PBE gives the (001) surface of Pt2Cu in I4/mmm a surface energy of 1.78 J m⁻². r2SCAN+rVV10 gives BaSiO$_3$(001) surface in P2$_1$2$_1$2$_1$, No. 19 a surface energy of 0.59 J m⁻². r2SCAN+rVV10 gives a (110) slab of SbO(PO$_4$) in C2/c, No. 15 a surface energy of 1.18 J m⁻². r2SCAN predicts that TaMoS$_4$(100) surface in Pmma, No. 51 has a surface energy of 0.04 J m⁻². r2SCAN+rVV10 gives LaIr$_3$Si$_2$(10$\bar{1}$1) surface in P6/mmm, No. 191 a surface energy of 2.04 J m⁻². r2SCAN+rVV10 gives the (10-11) surface of AgTaO3 in R-3c a surface energy of 1.32 J m⁻². r2SCAN+rVV10 predicts that the (010) surface of LaBSe3 in P21/c has a surface energy of 0.50 J m⁻². r2SCAN gives ZrCuAu$_2$(110) surface in Fm$\bar{3}$m, No. 225 a surface energy of 1.38 J m⁻². r2SCAN gives ReSiB$_2$P$_3$(11$\bar{2}$2) surface in P6$_3$mc, No. 186 (remark: may be polar) a surface energy of 2.08 J m⁻². r2SCAN+rVV10 predicts that Ca$_2$LaSiN(110) surface in P4/mmm, No. 123 has a surface energy of 0.98 J m⁻². r2SCAN gives Ca$_2$Pd$_2$Ag(101) surface in Immm, No. 71 a surface energy of 0.99 J m⁻². r2SCAN gives Tl$_2$Si$_4$O$_9$(0001) surface in P$\bar{3}$, No. 147 a surface energy of 0.14 J m⁻².